First-principles data

| formula | system | method | remark | result |
|---|---|---|---|---|
| indium zinc oxide (amorphous, 1 In per 3 Zn) | O atom (bonded to 1 In and 3 Zn; to 1 In and 4 Zn without the defect; 3.06 Å from the defect) at an O vacancy holding two H (charge +2; as one H on metal and a hydroxyl; the missing O was bonded to 1 In and 3 Zn; nearest metals In at 1.9 Å, Zn at 2.2 Å, Zn at 2.2 Å, Zn at 2.3 Å and In at 3.3 Å) | DFT (r2SCAN) | not checked against measurements; a learned potential made the glass; without the cell's charged background, about 0.2 eV higher per unit of positive charge; with the core hole its sign may differ | initial-state ΔBE(O 1s) vs. the O mean in the defect-free film 0.04 eV; initial-state chemical shift of the O 1s XPS binding energy from the same atom's defect-free value -0.11 eV |
| water-induced splitting of the B(OH)$_2$-OSi(OH)$_3$ cluster (borosilicate glass model) at its B-O linkage in aqueous medium | 6 further explicit waters, in pure water, associative path | r2SCAN-D4/SMD//B3LYP-D4 | this method missed its lab check | relative free energy of the product complex (PC) at 25 °C, with the sum of the isolated reactants set to zero -0.8 kJ mol⁻¹ |